Calculated properties

## Ge4As3PSe4 [P1, triclinic]
DFT-r2SCAN results
hole mass (harmonic mean over directions): 0.470 m_e

## low quartz (SiO2)
PET-OMAD-S (machine-learned potential) results
bulk modulus: 34 GPa
lab value: bulk modulus 38 GPa (quartz, 300 K)